Computed values

Within rVV10, a sheet of InGeS3 in C2/m (1 layer) is found to have an electron affinity of 5.1 eV.
Neutral antisite palladium on the gold sublattice in Sc₄PdAu₂Ga in No. 166 (32-atom supercell, elemental reference states) was studied in hybrid DFT (HSE06) (remark: doubtful: it includes the strain energy of another functional's geometry), where its formation energy equals -0.5 eV.